1. Zn2LiCl5 [P2_1, no. 4]: r2SCAN+rVV10 (remark: without LO-TO splitting) maximum zone-center phonon frequency (no LO-TO splitting) 418 cm-1
2. AuYb [Pm-3m, no. 221]: r2SCAN meta-GGA calculated band gap Eg 0.00 eV
3. AsOI [P2_1, no. 4]: the Bethe-Salpeter equation (on r2SCAN's bands) energy of the first bright exciton relative to the lowest singlet exciton 0.000 meV
4. Na2PbO3 [C2/m], temperature: 300: Boltzmann equation in PET-MAD, on a structure that the potential relaxed and DFT didn't average κL at room temperature (MLIP, BTE) 3.86 W/m·K, MLIP-BTE lattice thermal conductivity κL in the best-conducting direction at room temperature 4.76 W/m·K, smallest principal value of the MLIP-based BTE lattice thermal conductivity tensor at room temperature 2.78 W/m·K, lattice thermal conductivity anisotropy ratio κ_max/κ_min at room temperature (BTE, machine-learned potential) 1.71, MLIP-BTE average κ_lat at room temperature with no isotope scattering 3.86 W/m·K, mean relative phonon linewidth at room temperature (BTE, machine-learning potential) 2.8 %